Simulation summary

- α-Al2O3 [R-3c], Mg on Al's site, charge 0, spin 1/2, about C1 symmetry, nucleus: Al with 6 O at 1.85 to 1.95 Å, 1.94 Å from the atom with the most spin: hybrid DFT (HSE06) (remark: the isotropic part lacks core polarization) smallest-magnitude principal component of A(²⁷Al) -12.9 MHz, principal ²⁷Al hyperfine coupling of second-largest magnitude -15.7 MHz, largest-magnitude principal value of the ²⁷Al hyperfine tensor -15.8 MHz